Simulation summary

Ba2Au6Sn3 [P-62m] was studied in r2SCAN, where its interband ε2 (0.5 eV) equals 53, its interband ε2 (0.75 eV) equals 36, its interband ε2 (1 eV) equals 28, its interband ε2 (1.25 eV) equals 23, its interband ε2 (1.5 eV) equals 20 and its interband ε2 (2 eV) equals 12.
GaNbS2 [P-6m2, #187] was studied in r2SCAN, where its interband ε2 (3 eV) equals 12 and its interband ε2 (5 eV) equals 12.
Within r2SCAN, SmCo4B [P6/mmm] is found to have an interband ε2 (0.5 eV) of 81, an interband ε2 (0.75 eV) of 57, an interband ε2 (1 eV) of 46, an interband ε2 (1.25 eV) of 34, an interband ε2 (1.5 eV) of 31 and an interband ε2 (2 eV) of 22.
Within r2SCAN, Cu5AuZn6 [Cmmm, #65] is found to have an interband ε2 (3 eV) of 9.8 and an interband ε2 (5 eV) of 5.5.
Ba3Al3Si2 [Cmcm, #63] was studied in r2SCAN, where its interband ε2 (0.5 eV) equals 21, its interband ε2 (0.75 eV) equals 24, its interband ε2 (1 eV) equals 20, its interband ε2 (1.25 eV) equals 15, its interband ε2 (1.5 eV) equals 13 and its interband ε2 (2 eV) equals 14.
Rh6IrCu [P4/mmm, #123] was studied in r2SCAN, where its interband ε2 (3 eV) equals 16 and its interband ε2 (5 eV) equals 4.6.
Within r2SCAN, GdIrCu [Imma, #74] is found to have an interband ε2 (0.5 eV) of 48, an interband ε2 (0.75 eV) of 48, an interband ε2 (1 eV) of 42, an interband ε2 (1.25 eV) of 36, an interband ε2 (1.5 eV) of 30 and an interband ε2 (2 eV) of 25.
Within r2SCAN+rVV10, La3MgN [Pm-3m, #221] is found to have an interband ε2 (3 eV) of 6.1 and an interband ε2 (5 eV) of 5.2.
Pt2AuB [R-3m, #166] was studied in r2SCAN, where its interband ε2 (0.5 eV) equals 2.6, its interband ε2 (0.75 eV) equals 2.7, its interband ε2 (1 eV) equals 14, its interband ε2 (1.25 eV) equals 43, its interband ε2 (1.5 eV) equals 39 and its interband ε2 (2 eV) equals 23.
Ca4Zn3Ga [R-3m] was studied in r2SCAN, where its interband ε2 (3 eV) equals 5.9 and its interband ε2 (5 eV) equals 5.0.
CeIrSi [P213] was studied in r2SCAN, where its interband ε2 (3 eV) equals 14 and its interband ε2 (5 eV) equals 7.7.
BaPd4Sn2 [I4/mcm] was studied in r2SCAN, where its interband ε2 (0.5 eV) equals 64, its interband ε2 (0.75 eV) equals 44, its interband ε2 (1 eV) equals 28, its interband ε2 (1.25 eV) equals 17, its interband ε2 (1.5 eV) equals 14 and its interband ε2 (2 eV) equals 10.